| Formula | Symmetry | Case | Method | Remark | Result |
|---|---|---|---|---|---|
| LaNdFeO4 | I4mm | - | DFT-PBEsol | doubtful | density of states within about 0.2 eV of the Fermi level 1.204 states/eV per atom; spin polarisation near the Fermi level 50.98 % |
| CuIn₂ | Fm3̄m, #225 | uniaxial strain ∥ [001]: +1.6% | r2SCAN+D3(BJ) | - | density of states within about 0.2 eV of the Fermi level 0.323 states/eV per atom; mean Fermi velocity 13.10 10⁵ m/s |
| Mg₂Sn₂Zn | P2/c, #13 | - | RPBE | doubtful | density of states within about 0.2 eV of the Fermi level 0.360 states/eV per atom |
| NaCl-type cadmium selenide | - | - | r2SCAN+rVV10 | doubtful | density of states within about 0.2 eV of the Fermi level 0.064 states/eV per atom |
| InNa | Fd3̄m, #227 | - | DFT-PBEsol | - | density of states within about 0.2 eV of the Fermi level 0.257 states/eV per atom; mean Fermi velocity 7.422 10⁵ m/s |
| GeSiSb2Cl2 | Pmm2 | on the lattice of GeSiAs2Cl2 | PBE+D3(BJ) | doubtful | density of states within about 0.2 eV of the Fermi level 0.467 states/eV per atom |
| CuW | R3̄m, #166 | - | DFT-PBEsol | - | density of states within about 0.2 eV of the Fermi level 0.615 states/eV per atom; mean Fermi velocity 5.645 10⁵ m/s |
| AgSe | F4̄3m, #216 | - | DFT-PBE | - | density of states within about 0.2 eV of the Fermi level 0.943 states/eV per atom; mean Fermi velocity 4.781 10⁵ m/s |
| BiMnTe₃ | C2/m, #12 | +3% [001]/[010] shear strain | rev-vdW-DF2 | doubtful | density of states within about 0.2 eV of the Fermi level 0.270 states/eV per atom |
| CrH₂Sc | Pmmm, #47 | in the ScVH₂ lattice | DFT-r2SCAN | - | density of states within about 0.2 eV of the Fermi level 0.342 states/eV per atom; mean Fermi velocity 3.673 10⁵ m/s; spin polarisation near the Fermi level -10.90 %; largest spin moment on one atom 2.123 μB |
| C₃GeSi₃Sn | Pm, #6 | -0.8% biaxial strain parallel to (010) | WC | - | density of states within about 0.2 eV of the Fermi level 0.083 states/eV per atom |
| Ag3Cu3Sn2 | Pm | +0.75% uniaxial strain along [010] | DFT (LDA) | - | density of states within about 0.2 eV of the Fermi level 0.254 states/eV per atom; energy relative to the unstrained cell 0.268 meV/atom; uniaxial stress, positive in tension 0.813 GPa |
| Si₂TiW | Pmc2₁, #26 | under uniaxial strain of +1.5% in the [010] direction, other dimensions fixed | DFT-PBEsol | - | density of states within about 0.2 eV of the Fermi level 0.708 states/eV per atom; energy relative to the unstrained cell 4.085 meV/atom; uniaxial stress, positive in tension 6.261 GPa |
| HfS₄Sn | Cmmm, #65 | - | r2SCAN+rVV10 | - | density of states within about 0.2 eV of the Fermi level 0.032 states/eV per atom |
| AgAuInPd₃ | P3m1, #156 | in the Pd₃AgCuIn lattice | DFT-PBE | - | density of states within about 0.2 eV of the Fermi level 0.357 states/eV per atom |
| ZrCu2Cd | Fm-3m | - | WC | - | density of states within about 0.2 eV of the Fermi level 0.344 states/eV per atom; mean Fermi velocity 5.556 10⁵ m/s |
| Cu₂Mg | I4/mmm, #139 | - | PBE+D3(BJ) | - | density of states within about 0.2 eV of the Fermi level 0.301 states/eV per atom; mean Fermi velocity 10.73 10⁵ m/s |
| rutile tungsten dioxide | - | - | r2SCAN+rVV10 | - | density of states within about 0.2 eV of the Fermi level 0.239 states/eV per atom |
| LiO₂W | R3̄m, #166 | - | DFT-PBE | - | density of states within about 0.2 eV of the Fermi level 0.220 states/eV per atom; mean Fermi velocity 6.978 10⁵ m/s |
| beryllium | P6₃/mmc, #194 | +1.6% biaxial strain parallel to (0001) | DFT-PBE | - | density of states within about 0.2 eV of the Fermi level 0.069 states/eV per atom |
| AlLa₂O₆Ru | P4/mmm, #123 | at 12 GPa | DFT-PBE | - | density of states within about 0.2 eV of the Fermi level 0.336 states/eV per atom |
| lanthanum bismuthide | Fm3̄m, #225 | in the LaSb lattice | r2SCAN+rVV10 | - | density of states within about 0.2 eV of the Fermi level 0.105 states/eV per atom |
| ordered AlAs₀.₅Sb₀.₅ | P4/mmm, #123 | at 1 GPa | DFT (LDA) | - | density of states within about 0.2 eV of the Fermi level 0.520 states/eV per atom |
| Ag₂Na | Fd3̄m, #227 | at 2.5 GPa | DFT-r2SCAN | - | density of states within about 0.2 eV of the Fermi level 0.263 states/eV per atom |
| C₂TaTi | Pmmn, #59 | uniaxial strain ∥ [100]: +2.4% | WC | - | density of states within about 0.2 eV of the Fermi level 0.305 states/eV per atom |
| MoNbSi₆W | Imm2, #44 | at 4 GPa | DFT-PBEsol | - | density of states within about 0.2 eV of the Fermi level 0.248 states/eV per atom |
| Mo₂PS₂ | R3̄m, #166 | at 6 GPa | DFT (LDA) | - | density of states within about 0.2 eV of the Fermi level 0.635 states/eV per atom |
| AuCu3-type YSn3 | Pm-3m | -3.6% uniaxial strain along [111] | DFT-r2SCAN | doubtful | density of states within about 0.2 eV of the Fermi level 0.462 states/eV per atom |
| S₂Se₂SnW | P3m1, #156 | - | r2SCAN+rVV10 | - | density of states within about 0.2 eV of the Fermi level 0.209 states/eV per atom |
| CdHg₂S₄Sn | Pmmm, #47 | - | DFT-r2SCAN | - | density of states within about 0.2 eV of the Fermi level 0.172 states/eV per atom |
| Zn2Si2S3Te3 | C2/m | +3% shear strain between [001] and [010] | DFT-PBEsol | - | density of states within about 0.2 eV of the Fermi level 0.273 states/eV per atom; energy relative to the unstrained cell 1.366 meV/atom; shear stress 0.659 GPa |
| PdPb2 | I4/mcm | +1.5% biaxial strain in the (001) plane | DFT-r2SCAN | - | density of states within about 0.2 eV of the Fermi level 0.495 states/eV per atom; energy relative to the unstrained cell 3.728 meV/atom; mean in-plane stress, positive in tension 1.686 GPa |